First-principles data

Task: estimate the DFT-HSE06 result for O_i in a-In-Zn-O (In:Zn = 1:1) (at a site where it rests at charge 0 as a peroxide ion, with O bonded to Zn at 2.04 Å, In at 2.19 Å, In at 2.21 Å, and O bonded to Zn at 2.16 Å, In at 2.23 Å) (remark: a learned potential made the glass; not checked against measurements, and a related check on crystals missed; one site in one model).
Answer: E(-2/0) - E$_{VBM}$ 1.36 eV

Task: estimate the DD-RSH-CAM result for a substitutional gold atom in Ge (germanium) (remark: an unsure finite-size correction; spin-orbit coupling matters here, and is left out; less sure for a partly filled d or f shell; a charge may not be stable; this method missed its lab check).
Answer: E(0/+1) - E$_{VBM}$ 0.08 eV and E$_{CBM}$ - E(0/+1) 0.63 eV
Experiment gives Ge (Fd-3m) a defect level above the valence band of 0.05 eV (for Au, donor) and a defect level below the conduction band of 0.62 eV (for Au, 300 K, donor).

Q: What does DD-RSH-CAM give for interstitial W in BN (space group F-43m) (remark: a lower state may be missing; not converged with the cell's size; spin-orbit coupling matters here, and is left out; less sure for a partly filled d or f shell; this method missed its lab check)?
A: The E(-2/0) - E$_{VBM}$ is 5.93 eV and the E$_{CBM}$ - E(-2/0) is 0.61 eV.

Q: What does rev-vdW-DF2 give for Pd on Pt's site beside a vacancy of Se in free-standing monolayer 1T-PtSe2 (remark: such values missed their lab check)?
A: The E(0/+1) - E$_{VBM}$ is -0.04 eV, the E$_{CBM}$ - E(0/+1) is 1.34 eV, the (+1/0) transition level referenced to vacuum is -5.90 eV, the E(-1/0) - E$_{VBM}$ is 1.29 eV, the E$_{CBM}$ - E(-1/0) is 0.02 eV and the (0/-1) transition level referenced to vacuum is -4.57 eV.

Task: estimate the DFT-HSE06 result for free-standing 2H-WS$_{2}$ monolayer with an adsorbed Hf atom (remark: the same atoms are lower as another defect; such values missed their lab check).
Answer: E(0/+1) - E$_{VBM}$ 1.60 eV, E$_{CBM}$ - E(0/+1) 0.76 eV, (+1/0) transition level referenced to vacuum -4.51 eV, E(-1/0) - E$_{VBM}$ 2.41 eV, E$_{CBM}$ - E(-1/0) -0.04 eV and (0/-1) transition level referenced to vacuum -3.71 eV

Q: What does dielectric-dependent range-separated hybrid r2SCAN give for substitutional vanadium (V on Se) in free-standing 1L 2H-WSe$_{2}$ (remark: such values missed their lab check)?
A: The E(0/+1) - E$_{VBM}$ is 0.58 eV, the E$_{CBM}$ - E(0/+1) is 2.00 eV, the (+1/0) transition level referenced to vacuum is -5.19 eV, the E(-1/0) - E$_{VBM}$ is 1.90 eV, the E$_{CBM}$ - E(-1/0) is 0.68 eV and the (0/-1) transition level referenced to vacuum is -3.87 eV.

Task: estimate the r2SCAN with HSE06 band edges result for a platinum substitutional on gallium in GaAs (gallium arsenide) (remark: spin-orbit coupling matters here, and is left out; less sure for a partly filled d or f shell; a charge may not be stable).
Answer: E(-2/-1) - E$_{VBM}$ 1.18 eV and E$_{CBM}$ - E(-2/-1) 0.18 eV

Task: estimate the DFT-HSE06 result for Pt on Si's site next to interstitial H in diamond cubic Si (space group Fd-3m) (net spin 0 μB at charge +1 and 1 μB at charge 0).
Answer: E(0/+1) - E$_{VBM}$ 0.33 eV and E$_{CBM}$ - E(0/+1) 0.82 eV

Task: estimate the r2SCAN+rVV10 with HSE06 band edges result for Cl on S's site in 3R-MoS2 (space group R3m) (on the 3a site with 3 Mo neighbours at a mean 2.40 Å) (remark: a charge may not be stable; this method missed its lab check).
Answer: E(-1/0) - E$_{VBM}$ 1.40 eV and E$_{CBM}$ - E(-1/0) 0.03 eV

Task: estimate the DD-RSH-CAM result for an arsenic substitutional on gallium in GaP (gallium phosphide).
Answer: E(+1/+2) - E$_{VBM}$ 0.80 eV, E$_{CBM}$ - E(+1/+2) 1.51 eV, E(0/+1) - E$_{VBM}$ 1.21 eV, E$_{CBM}$ - E(0/+1) 1.10 eV, E(-1/0) - E$_{VBM}$ 2.19 eV and E$_{CBM}$ - E(-1/0) 0.12 eV

Task: estimate the DD-RSH-CAM result for a boron substitutional on germanium in α-quartz germanium dioxide (remark: the host's gap may be too wide; this method missed its lab check).
Answer: E(-1/0) - E$_{VBM}$ 4.26 eV and E$_{CBM}$ - E(-1/0) 4.40 eV

Q: What does r2SCAN+rVV10 with HSE06 band edges give for a phosphorus interstitial defect in monoclinic arsenic triselenide (remark: a lower state may be missing; a charge may not be stable)?
A: The E(0/+1) - E$_{VBM}$ is 0.72 eV, the E$_{CBM}$ - E(0/+1) is 1.28 eV, the E(-1/0) - E$_{VBM}$ is 0.86 eV, the E$_{CBM}$ - E(-1/0) is 1.14 eV, the E(-3/-1) - E$_{VBM}$ is 1.71 eV and the E$_{CBM}$ - E(-3/-1) is 0.29 eV.

Task: estimate the DFT-r2SCAN result for a boron substitutional on silicon complexed with an oxygen vacancy defect in alpha-quartz silica (net spin 1 μB at charge 0 and 0 μB at charge -1) (remark: the pair isn't bound at some charges; this method missed its lab check).
Answer: E(-1/0) - E$_{VBM}$ 4.47 eV and E$_{CBM}$ - E(-1/0) 2.14 eV

Q: What does DFT-r2SCAN give for an yttrium substitutional on hafnium in HfZrO$_{4}$ (HZO) (space group No. 7) (net spin 2 μB at charge +1 and 1 μB at charge 0, in a metastable form at charge 0) (remark: the same atoms are lower as another defect; one charge would lose its carrier to a band; the host itself traps this carrier about as well; this method missed its lab check)?
A: The E(0/+1) - E$_{VBM}$ is -0.05 eV and the E$_{CBM}$ - E(0/+1) is 4.52 eV.

Q: What does PBEsol on r2SCAN geometries give for an extra Rh atom in hydrogenated amorphous silicon nitride (SiN:H) with 20% H (mean over cells' lowest sites) (remark: not checked against measurements; the glass is a bond-switching model; the guest binds to a flaw of the glass in some cells; inside a band)?
A: The E(+2/+3) - E$_{VBM}$ is -0.42 eV and the E(+1/+2) - E$_{VBM}$ is -0.14 eV.

Q: What does dielectric-dependent range-separated hybrid r2SCAN give for tungsten atom replacing silicon in a free-standing WSi$_{2}$N$_{4}$ monolayer (remark: such values missed their lab check)?
A: The E(0/+1) - E$_{VBM}$ is 0.71 eV, the E$_{CBM}$ - E(0/+1) is 2.55 eV, the (+1/0) transition level referenced to vacuum is -5.08 eV, the E(-1/0) - E$_{VBM}$ is 2.46 eV, the E$_{CBM}$ - E(-1/0) is 0.80 eV and the (0/-1) transition level referenced to vacuum is -3.33 eV.